When magnesium manganese oxide (Mg3MnO4) (space group R-3m) is calculated with DFT-HSE06, the calculated least direct gap is 4.25 eV, the density is 4.12 g/cm³ and the energy above competing phases is 18 meV/atom.
When mercury tungsten iodide (HgWI6) (space group P-1) is calculated with HSE06+D3, the calculated least direct gap is 1.49 eV and the density is 6.38 g/cm³.